{"formula": "Zr3NbPd4Ga4", "sg": "Cm", "xc": "PET-OMat-S (machine-learned potential)", "formation energy [eV per atom]": -0.57}
{"formula": "Ga3N2Sb", "sg": "No. 8", "xc": "DFT (r2SCAN)", "formation energy [eV per atom]": -0.15}
{"formula": "Mo2PtNi", "sg": "Pmmm", "xc": "DFT (LDA)", "formation energy [eV per atom]": -0.18}
{"formula": "Sc2AsS", "sg": "No. 194", "xc": "DFT-PBEsol", "formation energy [eV per atom]": -1.71}
{"formula": "MgBe3Se4", "sg": "P-43m", "xc": "DFT (r2SCAN)", "formation energy [eV per atom]": -1.00}
{"formula": "W2Ti2Ge3Si5", "sg": "No. 99", "xc": "r²SCAN+rVV10", "formation energy [eV per atom]": -0.24}
{"formula": "ZrAlGa2", "sg": "No. 123", "xc": "DFT-PBEsol", "formation energy [eV per atom]": -0.50}
{"formula": "CaBi2HfO6", "sg": "No. 146", "xc": "WC", "formation energy [eV per atom]": -2.46}
{"formula": "LiIrTe2", "sg": "P-3m1", "xc": "SevenNet-l3i5 (machine-learned potential)", "formation energy [eV per atom]": -0.52}
{"formula": "Cs2CaMgF6", "sg": "No. 225", "xc": "r²SCAN+D3(BJ)", "formation energy [eV per atom]": -3.66}
{"formula": "W2IrCu", "sg": "No. 65", "xc": "hybrid DFT (HSE06)", "remark": "doubtful: it includes the strain energy of another functional's geometry", "formation energy [eV per atom]": 0.12}
{"formula": "Sr2Ca2P2S", "sg": "I4/mmm", "xc": "hybrid DFT (HSE06)", "formation energy [eV per atom]": -1.31}
{"formula": "Sc3HfN4", "sg": "Cmmm", "xc": "hybrid DFT (HSE06)", "formation energy [eV per atom]": -2.08}
{"formula": "Hf2SSeTe2", "sg": "No. 6", "xc": "BEEF-vdW", "formation energy [eV per atom]": -1.13}
{"formula": "LaSc3InN5", "sg": "Imm2", "xc": "rev-vdW-DF2", "remark": "doubtful: it includes the strain energy of another functional's geometry", "formation energy [eV per atom]": -1.44}
{"formula": "Ta2WSnSe8", "sg": "P3m1", "xc": "r²SCAN+rVV10", "formation energy [eV per atom]": -0.60}